{"formula": "amorphous In-Ga oxide (In:Ga = 1:5)", "case": "O atom (bonded to 1 In and 2 Ga; 3.37 Å from the defect) at an O vacancy (charge 0; the missing O was bonded to 4 Ga; nearest metals Ga at 1.3 Å, Ga at 1.6 Å, Ga at 2.3 Å, Ga at 2.3 Å and Ga at 3.4 Å)", "xc": "HSE06 on r²SCAN geometries", "remark": "such values missed their lab check; a learned potential made the glass", "electric quadrupole coupling constant C_Q of the O-17 nucleus [MHz]": 7.15}